Calculated properties

compound  space group  case  theory  lowest optical phonon frequency at Γ (imaginary shown as negative) [cm⁻¹]
D022 TaAl3  I4/mmm  -  PET-OMat-S (machine-learned potential)  167.3
alpha-NiS  P63/mmc  +2% biaxial strain in the (0001) plane  RPBE  58.57